Calculated properties

## tetragonal Cs2CaCl2I2 in I4/mmm, no. 139
PET-OMat-S (machine-learned potential) results
remark: without LO-TO splitting
highest zone-center phonon: 211 cm-1

## tetragonal NbNi2Al5 in I4/mmm, no. 139
MACE-MPA-0 (machine-learned potential) results
remark: without LO-TO splitting
highest zone-center phonon: 371 cm-1

## tetragonal Nb4Mo3Cr in P4/mmm, no. 123
PBEsol results
remark: without LO-TO splitting
highest zone-center phonon: 277 cm-1

## tetragonal ordered PbS0.8Se0.2 in I4/m, no. 87
PET-MAD-S 1.6 (machine-learned potential) results
remark: without LO-TO splitting
highest zone-center phonon: 201 cm-1

## hexagonal Ti4AuInC2 in P-6m2, no. 187
PBEsol results
remark: without LO-TO splitting
highest zone-center phonon: 639 cm-1

## monoclinic ordered Mn2Ga0.5Al2.5 in C2/m, no. 12
PBEsol results
remark: without LO-TO splitting
highest zone-center phonon: 382 cm-1

## tetragonal Ta4WC5 in I4/mmm, no. 139
MACE-MPA-0 (machine-learned potential) results
remark: without LO-TO splitting
highest zone-center phonon: 587 cm-1

## orthorhombic Ti3Mo2Pt in Cmmm, no. 65
MACE-MPA-0 (machine-learned potential) results
remark: without LO-TO splitting
highest zone-center phonon: 258 cm-1

## tetragonal Sr2Ca2SbBiO in I4mm, no. 107
PBEsol results
remark: without LO-TO splitting
highest zone-center phonon: 287 cm-1

## CuSbTe in Pnma
MACE-MPA-0 (machine-learned potential) results
remark: without LO-TO splitting
highest zone-center phonon: 170 cm-1

## monoclinic HfNbCoSi2 in C2/m, no. 12
PBEsol results
remark: without LO-TO splitting
highest zone-center phonon: 476 cm-1

## Pd8SnSb2 in C2/m
PET-MAD-S 1.6 (machine-learned potential) results
remark: without LO-TO splitting
highest zone-center phonon: 205 cm-1

## orthorhombic TiNb2Ru6Al3 in Immm, no. 71
PBEsol results
remark: without LO-TO splitting
highest zone-center phonon: 344 cm-1

## hexagonal HgP2 in P63/mmc, no. 194
PBEsol results
remark: without LO-TO splitting
highest zone-center phonon: 532 cm-1

## orthorhombic RbSr2BiO5 in Immm, no. 71
PBEsol results
remark: without LO-TO splitting
highest zone-center phonon: 586 cm-1

## tetragonal Co3Pt2Al in P4/mmm, no. 123
MACE-MPA-0 (machine-learned potential) results
remark: without LO-TO splitting
highest zone-center phonon: 237 cm-1

## In6Al7 in R-3m
r²SCAN results
remark: without LO-TO splitting
highest zone-center phonon: 336 cm-1

## FrGaP in Immm
PET-MAD-S 1.6 (machine-learned potential) results
remark: without LO-TO splitting
highest zone-center phonon: 345 cm-1

## rhombohedral Zr2Ni3Sn2 in R3m, no. 160
PBEsol results
remark: without LO-TO splitting
highest zone-center phonon: 213 cm-1

## BaZnSe2 in P42/m
PBEsol results
remark: without LO-TO splitting
highest zone-center phonon: 243 cm-1

## triclinic Mn2CuAs2O8 in P-1, no. 2
PBEsol results
remark: without LO-TO splitting
highest zone-center phonon: 804 cm-1

## monoclinic PdNi3 in C2/m, no. 12
PET-OMat-S (machine-learned potential) results
remark: without LO-TO splitting
highest zone-center phonon: 277 cm-1

## rhombohedral Rb4PtAs2 in R-3m, no. 166
PET-OMat-S (machine-learned potential) results
remark: without LO-TO splitting
highest zone-center phonon: 249 cm-1

## Ti3B3N in Cmcm
PET-MAD-S 1.6 (machine-learned potential) results
remark: without LO-TO splitting
highest zone-center phonon: 809 cm-1

## monoclinic ordered Hg0.25Zn0.75S0.25Se0.75 in Cm, no. 8
PBEsol results
remark: without LO-TO splitting
highest zone-center phonon: 296 cm-1

## V2Se3 in Cm
PBEsol results
remark: without LO-TO splitting
highest zone-center phonon: 343 cm-1

## hexagonal Sc2TiZn6 in P6/mmm, no. 191
PBEsol results
remark: without LO-TO splitting
highest zone-center phonon: 251 cm-1

## TiV4Pt5 in P4/mmm
PBEsol results
remark: without LO-TO splitting
highest zone-center phonon: 310 cm-1

## trigonal Ba5Sr2Au2 in P-3m1, no. 164
PBEsol results
remark: without LO-TO splitting
highest zone-center phonon: 94 cm-1

## Cu2SnSSe2 in Cmc21
PET-OMat-S (machine-learned potential) results
remark: without LO-TO splitting
highest zone-center phonon: 265 cm-1

## cubic TaMn2Si in Fm-3m, no. 225
SevenNet-0 (machine-learned potential) results
remark: without LO-TO splitting
highest zone-center phonon: 274 cm-1

## Pd2CuIn4 in R-3m
PBEsol results
remark: without LO-TO splitting
highest zone-center phonon: 214 cm-1